Calculations on CrCo4(001) surface (I4/m, no. 87) (3.4 Å slab) with PBEsol (remark: doubtful: the cells may be in different spin or electronic states, so their differences needn't come from the stated change) yield a magnetic moment per atom of 2.14 μB per atom.

Calculations on HfMn2Pt9 (P4/mmm, no. 123) with PET-OMat-S (machine-learned potential) yield an incompressibility of 193 GPa.

With DD-r2SCANH, we obtain for Ba3OS2 (P-3m1, no. 164) a computed maximum gap around the Fermi energy of 3.702 eV and a computed HOMO-LUMO gap of 3.702 eV.

Calculations on the Si_C defect in a sheet of CoC4N2H4Cl2 (substituted fraction x = 1/8) with HLE17 yield a M_tot per cell of 4 μ_B and a max. atomic spin moment ms of 2.594 μ_B.

With rev-vdW-DF2, we obtain for a two-dimensional crystal of NbMo2S5Se (Cm, no. 8) (2-layer-thick film) (remark: doubtful) a work function Φ of 5.89 eV.

Calculations on the neutral Rh_Ga defect in Li2RhGa (F-43m, no. 216) (calculated in a cell of 32 atoms) with r²SCAN yield an average displacement of first-nearest-neighbor atoms away from the defect site of 0.007 Å and a largest displacement of a host atom of 0.043 Å.

Calculations on thulium trihydride (P63/mmc, no. 194) with r²SCAN yield a magnetic moment per atom of 0.47 μB per atom.

With PBEsol, we obtain for InGaAlB2Sb5 (Cm, no. 8) a volume per atom of 25.0 Å³/atom.

Calculations on the Ag_Sn defect (site 1 of 2) in tin disulfide (R-3m, no. 166) (substituted fraction x = 1/12) with HISS (remark: doubtful) yield a M_tot per cell of 0.500 μ_B and a max. atomic spin moment ms of 0.102 μ_B.

With MS-B86bl, we obtain for S substituting for Se (site 2 of 4) in PbCd5Se6 (R3) (1 in 24) (remark: doubtful: it includes the strain energy of another functional's geometry) a substitution energy of 0.15 eV.

Calculations on Sc2TiB6(10-10) surface (P6/mmm, no. 191) (13.9 Å slab) with HSE06 yield a computed Eg of 0.00 eV.

With PBEsol, we obtain for CaRuBN (P4/nmm, no. 129) a N(E) within ~0.4 eV of EF of 0.520 states/eV per atom.

With PBEsol, we obtain for the (001) surface of WAl (P4/nmm) (11.6 Å film) a work function Φ of 3.71 eV.

With r²SCAN, we obtain for the Bi_Sn defect in MgTl2SnS4 (I-42m, no. 121) (substituted fraction x = 1/4) a M_tot per cell of 1 μ_B and a max. atomic spin moment ms of 0.176 μ_B.

Calculations on the Ag_Zn defect in Rh2ZnSn4 (R-3m, no. 166) (substituted fraction x = 1/4) with PBEsol yield a N(E) within ~0.4 eV of EF of 0.421 states/eV per atom.

Calculations on the (001) surface of La2YNi (Pnma) (9.4 Å film) with r²SCAN (remark: doubtful: it includes the strain energy of another functional's geometry) yield a surface energy of 0.89 J/m².

With HSE06, we obtain for Ca6MoO8 (Fm-3m, no. 225) a max. atomic spin moment ms of 1.626 μ_B.

With r²SCAN, we obtain for TaRu2In (P4/mmm) a volume per atom of 16.1 Å³/atom.

Calculations on Ni8AgCu4Sn3 (Pmmm, no. 47) with AM05 yield a N(E) within ~0.4 eV of EF of 0.482 states/eV per atom.

Calculations on GaAl5As6 (Pmm2, no. 25) with LDA yield a computed maximum gap around the Fermi energy of 1.341 eV and a computed HOMO-LUMO gap of 1.341 eV.

Calculations on Ag4In2SbAsSe8 (Cm) with HSE06 yield a directional harmonic mean hole mass ⟨1/mh*⟩⁻¹ of 1.312 m_0 and a ΔE_mix vs. Aem2 Ag2InSbSe4 and Aem2 Ag2InAsSe4 of 1.020 meV per atom.

With r²SCAN, we obtain for Al2SiO5 (Cmcm, no. 63) a unit cell dimension a of 3.530 Å, a b-axis length of 9.182 Å, a unit-cell parameter c of 9.083 Å, a mass density of 3.656 g/cm^3, a mean nearest-neighbour distance of 1.774 Å and a mean separation ⟨d⟩ between aluminum and its 6 closest neighbors of 1.918 Å. Experiment gives Al2SiO5 (andalusite, Pnnm) a density of 3.2 g/cm³.

Calculations on Cd4ZnHgS6 (Cm, no. 8) with r²SCAN yield an effective mass of electrons of 0.14 m_0.

With HSE06, we obtain for Zr2TaNbNi4Ge8 (I4mm) a computed Eg of 0.00 eV.